{"compound": "amorphous In-Ga oxide (In:Ga = 2:1)", "system": "O atom (bonded to 3 In; 3.56 Å from the defect) at an O vacancy (charge 0; the missing O was bonded to 2 In and 1 Ga; nearest metals Ga at 1.5 Å, In at 1.9 Å, In at 2.4 Å, In at 3.2 Å and Ga at 3.3 Å)", "method": "HSE06 on r²SCAN geometries", "remark": "such values missed their lab check; a learned potential made the glass", "quadrupole coupling C_Q of ¹⁷O [MHz]": 6.56}
{"compound": "V_Si near the interface of Si0.5Ge0.5 grown pseudomorphically on Si(001)", "system": "Δz = 2.0 Å into Si from interface 1, site with coordination 4 (all Si)", "method": "HSE06", "remark": "one site in one model; this method missed its lab check", "isotropic Si-29 hyperfine coupling of the atom with the most spin (charge state +1) [MHz]": -249.5}
{"compound": "monoclinic zirconia", "space_group": "P21/c", "system": "Ge-Hf pair (Ge_Zr–Hf_Zr), charge +1, spin 1/2, about C1 symmetry, nucleus: O with 1 Hf at 2.13 Å and 2 Zr at 2.21 to 2.22 Å, with the most spin", "method": "PBEsol on HSE06 geometries", "isotropic ¹⁷O hyperfine coupling a [MHz]": -24.6, "axial ¹⁷O hyperfine coupling b (A∥ = a + 2b) [MHz]": -84.3, "quadrupole coupling eQVzz/h of ¹⁷O [MHz]": -7.91, "net spin on the atom (in its Voronoi cell) [electrons]": 0.550}
{"compound": "alpha-As2Te3", "space_group": "C2/m", "system": "Ag on As's site, on the 4i site with 6 Te neighbours at a mean 2.87 Å", "method": "G0W0@r²SCAN + r²SCAN+rVV10 relaxation energies", "remark": "spin-orbit coupling matters here, and is left out; less sure for a partly filled d or f shell; not converged with the cell's size; not checked against measurements", "transition level above valence band (-1/-2) [eV]": 0.29}
{"compound": "amorphous In-Ga-O with In:Ga = 1:2", "system": "H atom (of a hydroxyl; nearest O at 1.034 and 1.45 Å; its O has Ga at 2.06 Å (which has 6 O), Ga at 2.08 Å (4 O), In at 2.23 Å (6 O)) at interstitial H (charge -1; as a hydroxyl; nearest metals In at 2.5 Å, In at 2.5 Å, Ga at 2.5 Å, Ga at 2.6 Å and In at 2.6 Å)", "method": "LAK on r²SCAN geometries", "remark": "such values missed their lab check, which had only other elements; a learned potential made the glass; metals trap two of the electrons, and in HSE06 such forms are almost never as stable as charge +1", "quadrupole coupling C_Q of ²H [MHz]": 0.115, "field-gradient asymmetry η": 0.08}
{"compound": "CH2CCH(CH2)O* + O* → CH2CH(O)CCH* + OH* step on the (100) surface of Ir", "method": "r²SCAN+rVV10//rev-vdW-DF2", "remark": "the same calculation in rev-vdW-DF2 missed its lab check", "activation barrier from the separately adsorbed reactants [eV]": 0.85}
{"compound": "surface step NiHCl* + H* ⟶ NiCl* + H2* on Ni2Al3(10-11) terminated by Al", "method": "RPBE//rev-vdW-DF2", "remark": "this method puts whole depositions too far uphill", "reaction energy (each species adsorbed separately) [eV]": 0.62}
{"compound": "chlorinated α-Al2O3(0001), with 5.1 terminal Cl and 5.1 bridging OH per nm²", "system": "recoil ejection of Cl from the surface, outermost Cl coordinated to 1 Al of the surface, one run after a 6.463 eV kick straight out along the normal, lateral cell area 1.37 nm², 0 K", "method": "r²SCAN molecular dynamics", "force pulling the Cl back (at 8.8 fs) [eV/Å]": 3.21, "force pulling the Cl back (at 19.3 fs) [eV/Å]": 2.92, "force pulling the Cl back (at 31.3 fs) [eV/Å]": 2.33, "force pulling the Cl back (at 47.8 fs) [eV/Å]": 1.35, "force pulling the Cl back (at 67.3 fs) [eV/Å]": 0.70}